First-principles data

| Formula | Symmetry | expt. | Theory | Result |
|---|---|---|---|---|
| NiAs-type MoN | P63/mmc | MoN (hexagonal): density 9.2 g/cm³ (298 K) | r2SCAN | density 9.12 g/cm³; energy above competing phases 62 meV/atom; states at Fermi level 0.46 per eV per atom |
| SrPdPb | Pnma | - | r2SCAN | density 8.53 g/cm³; energy above competing phases -21 meV/atom; cohesive energy 3.58 eV/atom; states at Fermi level 0.43 per eV per atom |
| La2Ge2NH | R3m | - | r2SCAN | density 5.98 g/cm³; energy above competing phases -30 meV/atom; cohesive energy 4.78 eV/atom |
| RbCuAu2 | P6/mmm | - | r2SCAN+rVV10 | density 8.31 g/cm³; energy above competing phases 150 meV/atom; cohesive energy 3.20 eV/atom; states at Fermi level 0.30 per eV per atom |
| GeAs2S | Pmn21 | - | r2SCAN+rVV10 | density 4.72 g/cm³; energy above competing phases 53 meV/atom; cohesive energy 3.45 eV/atom |
| SrPo2 | I4/mcm | - | r2SCAN | density 7.30 g/cm³; cohesive energy 3.18 eV/atom; states at Fermi level 0.037 per eV per atom |
| AgLuTe2 | P3m1 | density 8.06 g/cm³ (trigonal, CuScS2 type, X-ray) | r2SCAN | density 7.22 g/cm³; energy above competing phases 25 meV/atom; cohesive energy 3.92 eV/atom |
| K2TaMo5S6 | Pm | - | r2SCAN+rVV10 | density 5.29 g/cm³; energy above competing phases 74 meV/atom; cohesive energy 5.11 eV/atom; states at Fermi level 0.20 per eV per atom |
| antifluorite Rh2P | - | density 9.13 g/cm³ (cubic) | PBEsol | density 9.54 g/cm³; states at Fermi level 0.31 per eV per atom |
| CaZrH6 | Pm-3 | - | r2SCAN | density 3.65 g/cm³; cohesive energy 3.11 eV/atom |
| Na4BaAsP | R3m | - | r2SCAN+rVV10 | density 3.09 g/cm³; energy above competing phases 24 meV/atom; cohesive energy 2.62 eV/atom |
| L10 TaIr | - | - | r2SCAN | density 19.58 g/cm³; energy above competing phases 1 meV/atom; cohesive energy 8.19 eV/atom; states at Fermi level 0.68 per eV per atom |
| Mg2HgF6 | P-31m | - | r2SCAN | density 5.28 g/cm³; energy above competing phases 35 meV/atom; cohesive energy 4.08 eV/atom |
| cubic K2TeCl6 | - | K2TeCl6 (phase not stated): density 2.645 g/cm³ | r2SCAN+rVV10 | density 2.75 g/cm³; energy above competing phases 15 meV/atom; cohesive energy 2.87 eV/atom |
| ordered Mg0.5Zn0.5Te | P-4m2 | - | r2SCAN+rVV10 | density 4.66 g/cm³; energy above competing phases 21 meV/atom; cohesive energy 2.89 eV/atom |
| Li8AlN | P3m1 | - | r2SCAN | density 0.85 g/cm³; energy above competing phases 23 meV/atom; cohesive energy 2.40 eV/atom; states at Fermi level 0.37 per eV per atom |